the Li–Ca pair (neutral atoms, isolated) (lowest state found, referenced to the free atoms) was studied in scalar-relativistic r2SCAN (remark: not checked against measurements), where its interaction potential at an internuclear distance of 0.07 Å equals 7770.7 eV, its interaction potential at an internuclear distance of 0.1 Å equals 4623.2 eV, its interaction potential at an internuclear distance of 0.125 Å equals 3267.9 eV, its interaction potential at an internuclear distance of 0.15 Å equals 2433.9 eV, its interaction potential at an internuclear distance of 0.2 Å equals 1493.3 eV and its interaction potential at an internuclear distance of 0.25 Å equals 984.2 eV.

an isolated pair of neutral Tc and Os atoms (lowest electronic state found, relative to the separate atoms) was studied in scalar-relativistic ωB97M-V (remark: not checked against measurements; lacks spin-orbit coupling, which matters here), where its interaction potential at an internuclear distance of 1.8 Å equals -0.617 eV and its interaction potential at an internuclear distance of 2 Å equals -1.685 eV.

Within scalar-relativistic Hartree-Fock, the Al–Ag pair (neutral atoms, isolated) (lowest state found, referenced to the free atoms) (remark: not checked against measurements) is found to have an interaction potential at an internuclear distance of 1.1 Å of 64.74 eV, an interaction potential at an internuclear distance of 1.2 Å of 41.07 eV, an interaction potential at an internuclear distance of 1.3 Å of 26.48 eV, an interaction potential at an internuclear distance of 1.4 Å of 17.33 eV, an interaction potential at an internuclear distance of 1.5 Å of 11.46 eV and an interaction potential at an internuclear distance of 1.6 Å of 7.603 eV.

the Mn–Kr pair (neutral atoms, isolated) (lowest state found, referenced to the free atoms) was studied in scalar-relativistic CCSD(T) (remark: not checked against measurements), where its interaction potential at an internuclear distance of 0.8 Å equals 306.8 eV, its interaction potential at an internuclear distance of 0.9 Å equals 188.8 eV, its interaction potential at an internuclear distance of 1 Å equals 120.4 eV, its interaction potential at an internuclear distance of 1.1 Å equals 78.74 eV, its interaction potential at an internuclear distance of 1.2 Å equals 52.41 eV and its interaction potential at an internuclear distance of 1.3 Å equals 35.66 eV.

the Mg–Sn pair (neutral atoms, isolated) (lowest state found, referenced to the free atoms) was studied in scalar-relativistic CCSD(T) (remark: not checked against measurements), where its interaction potential at an internuclear distance of 0.5 Å equals 1145.3 eV, its interaction potential at an internuclear distance of 0.6 Å equals 660.1 eV, its interaction potential at an internuclear distance of 0.7 Å equals 409.7 eV, its interaction potential at an internuclear distance of 0.9 Å equals 165.9 eV, its interaction potential at an internuclear distance of 1 Å equals 104.9 eV and its interaction potential at an internuclear distance of 1.1 Å equals 67.89 eV.

Within scalar-relativistic MP2, an isolated pair of neutral P and Hf atoms (lowest electronic state found, relative to the separate atoms) (remark: not checked against measurements) is found to have an interaction potential at an internuclear distance of 0.45 Å of 2112.1 eV, an interaction potential at an internuclear distance of 0.5 Å of 1520.9 eV, an interaction potential at an internuclear distance of 0.6 Å of 826.3 eV, an interaction potential at an internuclear distance of 0.7 Å of 485.1 eV and an interaction potential at an internuclear distance of 0.8 Å of 300.8 eV.

the Ca–Rh pair (neutral atoms, isolated) (lowest state found, referenced to the free atoms) was studied in scalar-relativistic PBE0 (remark: not checked against measurements), where its interaction potential at an internuclear distance of 0.6 Å equals 903.4 eV, its interaction potential at an internuclear distance of 0.7 Å equals 528.2 eV, its interaction potential at an internuclear distance of 0.8 Å equals 304.3 eV, its interaction potential at an internuclear distance of 0.9 Å equals 179.3 eV, its interaction potential at an internuclear distance of 1 Å equals 108.4 eV and its interaction potential at an internuclear distance of 1.1 Å equals 66.25 eV.

an isolated pair of neutral H and W atoms (lowest electronic state found, relative to the separate atoms) was studied in scalar-relativistic Hartree-Fock (remark: not checked against measurements; lacks spin-orbit coupling, which matters here), where its interaction potential at an internuclear distance of 0.45 Å equals 177.9 eV, its interaction potential at an internuclear distance of 0.5 Å equals 131.6 eV, its interaction potential at an internuclear distance of 0.6 Å equals 74.61 eV, its interaction potential at an internuclear distance of 0.7 Å equals 44.04 eV, its interaction potential at an internuclear distance of 0.8 Å equals 26.66 eV and its interaction potential at an internuclear distance of 0.9 Å equals 16.21 eV.

Within scalar-relativistic ωB97M-V, the Cr–Br pair (neutral atoms, isolated) (lowest state found, referenced to the free atoms) (remark: not checked against measurements) is found to have an interaction potential at an internuclear distance of 0.25 Å of 8856.9 eV, an interaction potential at an internuclear distance of 0.3 Å of 5798.0 eV, an interaction potential at an internuclear distance of 0.35 Å of 4005.0 eV, an interaction potential at an internuclear distance of 0.4 Å of 2721.3 eV, an interaction potential at an internuclear distance of 0.45 Å of 1904.7 eV and an interaction potential at an internuclear distance of 0.5 Å of 1378.4 eV.

the H–Sr pair (neutral atoms, isolated) (lowest state found, referenced to the free atoms) was studied in scalar-relativistic r2SCAN (remark: not checked against measurements), where its interaction potential at an internuclear distance of 1.2 Å equals 4.669 eV, its interaction potential at an internuclear distance of 1.3 Å equals 2.631 eV, its interaction potential at an internuclear distance of 1.4 Å equals 1.135 eV, its interaction potential at an internuclear distance of 1.5 Å equals 0.043 eV and its interaction potential at an internuclear distance of 1.6 Å equals -0.745 eV.

Within scalar-relativistic PBE0, the Ni–Sn pair (neutral atoms, isolated) (lowest state found, referenced to the free atoms) (remark: not checked against measurements) is found to have an interaction potential at an internuclear distance of 0.3 Å of 8724.9 eV, an interaction potential at an internuclear distance of 0.35 Å of 5870.2 eV, an interaction potential at an internuclear distance of 0.4 Å of 4092.5 eV, an interaction potential at an internuclear distance of 0.45 Å of 2951.4 eV, an interaction potential at an internuclear distance of 0.5 Å of 2114.4 eV and an interaction potential at an internuclear distance of 0.6 Å of 1119.2 eV.

Within scalar-relativistic Hartree-Fock, an isolated pair of neutral K and Rh atoms (lowest electronic state found, relative to the separate atoms) (remark: not checked against measurements) is found to have an interaction potential at an internuclear distance of 0.25 Å of 9019.4 eV, an interaction potential at an internuclear distance of 0.3 Å of 6013.0 eV, an interaction potential at an internuclear distance of 0.35 Å of 4114.9 eV, an interaction potential at an internuclear distance of 0.4 Å of 2861.5 eV, an interaction potential at an internuclear distance of 0.45 Å of 2058.9 eV and an interaction potential at an internuclear distance of 0.5 Å of 1521.3 eV.

Within scalar-relativistic CCSD(T), the Ge–Sn pair (neutral atoms, isolated) (lowest state found, referenced to the free atoms) (remark: not checked against measurements) is found to have an interaction potential at an internuclear distance of 1.4 Å of 27.47 eV, an interaction potential at an internuclear distance of 1.5 Å of 17.24 eV, an interaction potential at an internuclear distance of 1.6 Å of 10.47 eV, an interaction potential at an internuclear distance of 1.8 Å of 2.952 eV, an interaction potential at an internuclear distance of 2 Å of -0.267 eV and an interaction potential at an internuclear distance of 2.2 Å of -1.788 eV.

the Se–I pair (neutral atoms, isolated) (lowest state found, referenced to the free atoms) was studied in scalar-relativistic ωB97M-V (remark: not checked against measurements), where its interaction potential at an internuclear distance of 2.2 Å equals -1.515 eV and its interaction potential at an internuclear distance of 2.4 Å equals -2.091 eV.

Within scalar-relativistic CCSD(T), the N–Cd pair (neutral atoms, isolated) (lowest state found, referenced to the free atoms) (remark: not checked against measurements) is found to have an interaction potential at an internuclear distance of 1.6 Å of 3.304 eV, an interaction potential at an internuclear distance of 1.8 Å of 1.450 eV, an interaction potential at an internuclear distance of 2 Å of 0.482 eV and an interaction potential at an internuclear distance of 2.2 Å of 0.187 eV.

the Ne–Hf pair (neutral atoms, isolated) (lowest state found, referenced to the free atoms) was studied in scalar-relativistic Hartree-Fock (remark: not checked against measurements; lacks spin-orbit coupling, which matters here), where its interaction potential at an internuclear distance of 0.8 Å equals 192.4 eV, its interaction potential at an internuclear distance of 0.9 Å equals 119.8 eV, its interaction potential at an internuclear distance of 1 Å equals 77.50 eV, its interaction potential at an internuclear distance of 1.1 Å equals 51.05 eV, its interaction potential at an internuclear distance of 1.2 Å equals 33.69 eV and its interaction potential at an internuclear distance of 1.3 Å equals 22.18 eV.

the H–Ta pair (neutral atoms, isolated) (lowest state found, referenced to the free atoms) was studied in scalar-relativistic MP2 (remark: not checked against measurements), where its interaction potential at an internuclear distance of 0.3 Å equals 491.1 eV, its interaction potential at an internuclear distance of 0.35 Å equals 336.1 eV and its interaction potential at an internuclear distance of 0.4 Å equals 238.2 eV.

an isolated pair of neutral Ta and Bi atoms (lowest electronic state found, relative to the separate atoms) was studied in scalar-relativistic Hartree-Fock (remark: not checked against measurements; lacks spin-orbit coupling, which matters here), where its interaction potential at an internuclear distance of 2 Å equals 6.615 eV, its interaction potential at an internuclear distance of 2.2 Å equals 2.368 eV and its interaction potential at an internuclear distance of 2.4 Å equals 0.465 eV.

an isolated pair of neutral N and As atoms (lowest electronic state found, relative to the separate atoms) was studied in scalar-relativistic r2SCAN (remark: not checked against measurements), where its interaction potential at an internuclear distance of 0.125 Å equals 10919.4 eV, its interaction potential at an internuclear distance of 0.15 Å equals 7858.1 eV, its interaction potential at an internuclear distance of 0.2 Å equals 4478.2 eV, its interaction potential at an internuclear distance of 0.25 Å equals 2833.2 eV, its interaction potential at an internuclear distance of 0.3 Å equals 1929.1 eV and its interaction potential at an internuclear distance of 0.35 Å equals 1324.8 eV.

Within scalar-relativistic LDA, the Be–Se pair (neutral atoms, isolated) (lowest state found, referenced to the free atoms) (remark: not checked against measurements) is found to have an interaction potential at an internuclear distance of 0.8 Å of 66.18 eV, an interaction potential at an internuclear distance of 0.9 Å of 42.88 eV, an interaction potential at an internuclear distance of 1 Å of 27.65 eV, an interaction potential at an internuclear distance of 1.1 Å of 16.98 eV, an interaction potential at an internuclear distance of 1.2 Å of 9.406 eV and an interaction potential at an internuclear distance of 1.3 Å of 4.162 eV.

an isolated pair of neutral Os and Bi atoms (lowest electronic state found, relative to the separate atoms) was studied in scalar-relativistic Hartree-Fock (remark: not checked against measurements; lacks spin-orbit coupling, which matters here), where its interaction potential at an internuclear distance of 1.2 Å equals 163.8 eV, its interaction potential at an internuclear distance of 1.3 Å equals 109.6 eV, its interaction potential at an internuclear distance of 1.4 Å equals 73.81 eV, its interaction potential at an internuclear distance of 1.5 Å equals 49.73 eV, its interaction potential at an internuclear distance of 1.6 Å equals 33.63 eV and its interaction potential at an internuclear distance of 1.8 Å equals 14.36 eV.

Within scalar-relativistic CCSD(T), the N–Cu pair (neutral atoms, isolated) (lowest state found, referenced to the free atoms) (remark: not checked against measurements) is found to have an interaction potential at an internuclear distance of 1.5 Å of -0.572 eV.

the Se–Ag pair (neutral atoms, isolated) (lowest state found, referenced to the free atoms) was studied in scalar-relativistic MP2 (remark: not checked against measurements), where its interaction potential at an internuclear distance of 1 Å equals 177.3 eV, its interaction potential at an internuclear distance of 1.1 Å equals 109.1 eV, its interaction potential at an internuclear distance of 1.2 Å equals 67.58 eV, its interaction potential at an internuclear distance of 1.3 Å equals 41.96 eV, its interaction potential at an internuclear distance of 1.4 Å equals 25.86 eV and its interaction potential at an internuclear distance of 1.5 Å equals 15.56 eV.

the Li–Hf pair (neutral atoms, isolated) (lowest state found, referenced to the free atoms) was studied in scalar-relativistic MP2 (remark: not checked against measurements; lacks spin-orbit coupling, which matters here), where its interaction potential at an internuclear distance of 1.3 Å equals 9.240 eV, its interaction potential at an internuclear distance of 1.4 Å equals 6.196 eV, its interaction potential at an internuclear distance of 1.5 Å equals 4.340 eV, its interaction potential at an internuclear distance of 1.6 Å equals 3.138 eV, its interaction potential at an internuclear distance of 1.8 Å equals 1.729 eV and its interaction potential at an internuclear distance of 2 Å equals 0.976 eV.

the Ni–Rh pair (neutral atoms, isolated) (lowest state found, referenced to the free atoms) was studied in scalar-relativistic MP2 (remark: not checked against measurements; less sure, as one determinant describes the pair poorly), where its interaction potential at an internuclear distance of 1.8 Å equals -1.430 eV.

the H–N pair (neutral atoms, isolated) (lowest state found, referenced to the free atoms) was studied in scalar-relativistic ωB97M-V (remark: not checked against measurements), where its interaction potential at an internuclear distance of 0.6 Å equals 7.384 eV, its interaction potential at an internuclear distance of 0.7 Å equals 1.203 eV, its interaction potential at an internuclear distance of 0.8 Å equals -1.843 eV and its interaction potential at an internuclear distance of 0.9 Å equals -3.209 eV.

Within scalar-relativistic ωB97M-V, the H–La pair (neutral atoms, isolated) (lowest state found, referenced to the free atoms) (remark: not checked against measurements) is found to have an interaction potential at an internuclear distance of 0.25 Å of 746.0 eV, an interaction potential at an internuclear distance of 0.3 Å of 499.2 eV, an interaction potential at an internuclear distance of 0.35 Å of 348.0 eV, an interaction potential at an internuclear distance of 0.4 Å of 252.2 eV, an interaction potential at an internuclear distance of 0.45 Å of 188.8 eV and an interaction potential at an internuclear distance of 0.5 Å of 144.6 eV.

the Li–Be pair (neutral atoms, isolated) (lowest state found, referenced to the free atoms) was studied in scalar-relativistic LDA (remark: not checked against measurements), where its interaction potential at an internuclear distance of 2 Å equals -0.138 eV and its interaction potential at an internuclear distance of 2.2 Å equals -0.495 eV.

the Xe–La pair (neutral atoms, isolated) (lowest state found, referenced to the free atoms) was studied in scalar-relativistic LDA (remark: not checked against measurements), where its interaction potential at an internuclear distance of 2.4 Å equals 2.334 eV, its interaction potential at an internuclear distance of 2.6 Å equals 0.885 eV, its interaction potential at an internuclear distance of 2.8 Å equals 0.227 eV, its interaction potential at an internuclear distance of 3 Å equals -0.042 eV, its interaction potential at an internuclear distance of 3.25 Å equals -0.134 eV and its interaction potential at an internuclear distance of 3.5 Å equals -0.134 eV.

Within scalar-relativistic LDA, an isolated pair of neutral He atoms (lowest electronic state found, relative to the separate atoms) (remark: the same calculation in r2SCAN missed its lab check on noble gases' repulsion below 80 eV) is found to have an interaction potential at an internuclear distance of 0.05 Å of 925.2 eV, an interaction potential at an internuclear distance of 0.07 Å of 604.6 eV, an interaction potential at an internuclear distance of 0.1 Å of 371.6 eV, an interaction potential at an internuclear distance of 0.125 Å of 268.1 eV, an interaction potential at an internuclear distance of 0.15 Å of 202.7 eV and an interaction potential at an internuclear distance of 0.2 Å of 127.8 eV.

Within scalar-relativistic PBE0, the Zn–Sr pair (neutral atoms, isolated) (lowest state found, referenced to the free atoms) (remark: not checked against measurements) is found to have an interaction potential at an internuclear distance of 0.25 Å of 11524.9 eV, an interaction potential at an internuclear distance of 0.3 Å of 7440.2 eV, an interaction potential at an internuclear distance of 0.35 Å of 4969.5 eV, an interaction potential at an internuclear distance of 0.4 Å of 3473.5 eV, an interaction potential at an internuclear distance of 0.45 Å of 2479.5 eV and an interaction potential at an internuclear distance of 0.5 Å of 1810.7 eV.

Within scalar-relativistic LDA, an isolated pair of neutral K and Xe atoms (lowest electronic state found, relative to the separate atoms) (remark: not checked against measurements) is found to have an interaction potential at an internuclear distance of 1.2 Å of 94.34 eV, an interaction potential at an internuclear distance of 1.3 Å of 67.24 eV, an interaction potential at an internuclear distance of 1.4 Å of 49.11 eV, an interaction potential at an internuclear distance of 1.5 Å of 35.98 eV, an interaction potential at an internuclear distance of 1.6 Å of 26.57 eV and an interaction potential at an internuclear distance of 1.8 Å of 14.46 eV.